crystal & symmetry & method & isotropic shear modulus [GPa] & polycrystalline elastic modulus E [GPa] & isotropic transverse contraction ratio & C11 [GPa] & C12 [GPa] & C13 [GPa] & measured \\
\hline
rock-salt EuSe & Fm-3m & r2SCAN+D4 & 35.0 & 84.3 & 0.206 & 126 & 8.6 & 8.6 & C11 = 116 GPa (cubic, 77 K), C12 = 12 GPa (cubic, 77 K) \\
scheelite-type BaMoO4 & I41/a & BLYP & 22.2 & 58.2 & 0.313 & 82.3 & 41.9 & 36.5 & - \\
pyrite-type PtSb2 & - & SCAN & 73.5 & 184 & 0.253 & 256 & 58.6 & 58.6 & C11 = 260 GPa (pyrite, single crystal, 298 K, ultrasonic pulse-echo), C12 = 68 GPa (pyrite, single crystal, 298 K, ultrasonic pulse-echo) \\
orthorhombic EuMnO3 & - & B3LYP & 70.7 & 181 & 0.280 & 161 & 121 & 71.0 & - \\